Calculated properties

According to SCAN, orthorhombic Zn₃PdIr₂ (Cmmm) has a theoretical VBM–CBM gap of 0.00 eV.
According to HSE06, tetragonal Ta₂ZrHfGe₂ (I4mm) has a cell volume per atom of 18.4 Å^3/atom.
At the PBEsol level, rhombohedral SnCdSeTe (R3m) (using the CdZnSeTe cell parameters) (remark: doubtful: a control may not isolate what it is meant to, or may not be quite as described) shows a density of states within about 0.2 eV of the Fermi energy of 0.564 states/eV per atom and a mean Fermi speed of 5.083 10⁵ m/s.
At the HSE06 level, orthorhombic TiAgNaRb₂Se₄ (C222) shows a theoretical VBM–CBM gap of 2.36 eV.
According to PBEsol+D3, tetragonal CuLi₂RbSe₂ (I4mm) has a min. optical phonon freq. at Γ (imag. as negative) of 31.71 1/cm.
According to PBEsol, triclinic ZrHfPb₂O₆ (P1) has a theoretical VBM–CBM gap of 2.56 eV.
According to HSE06, rhombohedral Al₄BN₅ (R3m) has a theoretical VBM–CBM gap of 4.18 eV.
According to r2SCAN0, monoclinic AlIn₂PSb₂ (Cm) (pressurized to 4 GPa) has a theoretical direct gap Eg,dir of 2.184 eV.